Calculated properties

r2SCAN gives Mg3Ni2Ga3 in Cmcm an absorptive part of the interband relative permittivity at 3 eV of 15 and an absorptive part of the interband relative permittivity at 5 eV of 4.8.